Calculated properties

LDA gives intermetallic NiCu in C2/m (uniaxially strained by -2.4% along [010]) a longest distance from Ni to its first shell of neighbours of 2.483 Å and a mean transverse strain of 0.777 %. PBEsol gives CoNi$_{3}$Si$_{8}$ (cobalt nickel silicide) in C2/m (ε$_{biax}$ = +1% in the (100) plane) a longest distance from Ni to its first shell of neighbours of 2.351 Å and a strain normal to the (100) plane of -0.590 %. PBE gives PtPdNi$_{2}$Si$_{4}$ (platinum palladium nickel silicide) in Pm (ε$_{biax}$ = +2.4% in the (001) plane) a longest distance from Ni to its first shell of neighbours of 2.843 Å and a strain normal to the (001) plane of -2.290 %. PBEsol predicts that Ni$_{4}$ZnO$_{5}$ (nickel zinc oxide) in Immm (ε$_{biax}$ = -1.5% in the (001) plane) has a longest distance from Ni to its first shell of neighbours of 2.089 Å and a strain normal to the (001) plane of 1.950 %. PBE gives intermetallic PtNi$_{3}$ in C2/m (uniaxially strained by +0.5% along [001]) a longest distance from Ni to its first shell of neighbours of 2.630 Å and a mean transverse strain of -0.151 %. PBEsol gives intermetallic Ru$_{3}$Ni in Pmmm (ε$_{biax}$ = +2% in the (001) plane) a longest distance from Ni to its first shell of neighbours of 2.694 Å and a strain normal to the (001) plane of -1.178 %. PBE predicts that PtNiSi2 in Pmn21 (+3% uniaxial strain along [010]) has a longest distance from Ni to its first shell of neighbours of 2.899 Å and a mean transverse strain of -0.997 %. PBE gives intermetallic NiTi in P2$_{1}$/m (ε$_{biax}$ = -3% in the (010) plane) a longest distance from Ni to its first shell of neighbours of 2.839 Å and a strain normal to the (010) plane of 3.363 %. r2SCAN gives Ni4SiGe3 in Pm (+1% biaxial strain in the (001) plane) a longest distance from Ni to its first shell of neighbours of 2.843 Å and a strain normal to the (001) plane of -1.074 %. PBE predicts that RuNiCu2 in Cm (+1% biaxial strain in the (100) plane) has a longest distance from Ni to its first shell of neighbours of 2.659 Å and a strain normal to the (100) plane of -0.740 %. LDA gives Pt$_{3}$Pd$_{4}$NiSi$_{8}$ (platinum palladium nickel silicide) in Pm (at 6 GPa) a longest distance from Ni to its first shell of neighbours of 2.441 Å and a change in volume of -2.883 %. PBEsol gives ordered NiGe$_{0.5}$Si$_{0.5}$ in Pmn2$_{1}$ a longest distance from Ni to its first shell of neighbours of 2.826 Å. PBE gives Ag4CuNiSn2 in Pm (+0.8% biaxial strain in the (100) plane) a longest distance from Ni to its first shell of neighbours of 3.202 Å and a strain normal to the (100) plane of -1.101 %. PBE predicts that PdNi$_{3}$Ge$_{4}$ (palladium nickel germanide) in Pm (at 1.5 GPa) has a longest distance from Ni to its first shell of neighbours of 2.875 Å and a change in volume of -1.120 %. PBEsol gives NiSi (nickel monosilicide) in Pmmn (ε$_{biax}$ = +3.6% in the (010) plane) a longest distance from Ni to its first shell of neighbours of 2.430 Å and a strain normal to the (010) plane of -5.174 %. PBE predicts that NiSb$_{2}$ (nickel diantimonide) in Pnnm (ε$_{biax}$ = +2.4% in the (001) plane) has a longest distance from Ni to its first shell of neighbours of 2.606 Å and a strain normal to the (001) plane of -2.488 %. PBEsol gives CoNi$_{2}$Si$_{6}$ (cobalt nickel silicide) in Immm (ε$_{biax}$ = -0.75% in the (001) plane) a longest distance from Ni to its first shell of neighbours of 2.327 Å and a strain normal to the (001) plane of 0.555 %. PBEsol predicts that intermetallic Co$_{3}$NiCu$_{4}$ in C2 (ε$_{biax}$ = +0.5% in the (100) plane) has a longest distance from Ni to its first shell of neighbours of 2.516 Å and a strain normal to the (100) plane of -0.322 %. PBEsol gives intermetallic FeCo$_{2}$Ni$_{4}$Au in Pmm2 (ε$_{biax}$ = +1% in the (100) plane) a longest distance from Ni to its first shell of neighbours of 2.656 Å and a strain normal to the (100) plane of -1.194 %. PBEsol predicts that intermetallic Mn$_{2}$FeNi$_{9}$ in Cmmm (ε$_{biax}$ = +1% in the (001) plane) has a longest distance from Ni to its first shell of neighbours of 2.521 Å and a strain normal to the (001) plane of -1.141 %. PBE predicts that Ni4GeSi in Pmmn (-1.6% uniaxial strain along [010]) has a longest distance from Ni to its first shell of neighbours of 2.726 Å and a mean transverse strain of 0.338 %. PBEsol predicts that La$_{2}$NiO$_{4}$ (lanthanum nickel oxide) in Fmmm (ε$_{biax}$ = -1.2% in the (110) plane) has a longest distance from Ni to its first shell of neighbours of 1.915 Å and a strain normal to the (110) plane of 1.403 %. PBEsol gives Ir$_{5}$Ni$_{3}$Ge$_{4}$ (iridium nickel germanide) in Pmm2 a longest distance from Ni to its first shell of neighbours of 3.106 Å. PBEsol gives Mn3Ni3Sn2 in Amm2 (-1.2% biaxial strain in the (001) plane) a longest distance from Ni to its first shell of neighbours of 2.932 Å and a strain normal to the (001) plane of 1.226 %.